Simulation summary

crystal & space group & functional & result \\
\hline
Cs2Sc2TeSe3 & P3m1 & r²SCAN+rVV10 & V/N 30.2 A^3/atom \\
Cs2BiInCl6 & P21/c & r²SCAN+rVV10 & occupied In 5s band centre relative to the VBM -2.83 eV; electron occupation of the 5p subshell per indium atom 0.9; electron occupation of the 3p subshell per chlorine atom 5.6; occupied Cl 3p band centre relative to the VBM -3.59 eV \\